DFT results

RPBE//rev-vdW-DF2 gives the reaction HMe-amd* → Me-amd* + H* on Al-terminated RuAl(100) (HMe-amd: N,N'-dimethylacetamidine, Me-amd: N,N'-dimethylacetamidinate) (remark: not checked against measurements) a ΔE_rxn (species adsorbed separately) of -0.99 eV.
optB88-vdW//rev-vdW-DF2 gives TiBr3* → TiBr2* + Br* on N/Ti-terminated TiN(100) (remark: this method puts whole depositions too far uphill) a ΔE_rxn (species adsorbed separately) of 0.43 eV.